DFT results

Calculations on (Ba, Mo)-codoped t-ZrO2 (P42/nmc) with dopants on 6.25% and 6.25% of cation sites, respectively (cell and ions relaxed to zero stress, single Zr28Ba2Mo2O64 SQS cell) with PBEsol (remark: the same calculation in r2SCAN+rVV10 missed its lab check; the monoclinic phase is strongly distorted) yield an energy relative to the monoclinic phase of -7.9 meV per formula unit.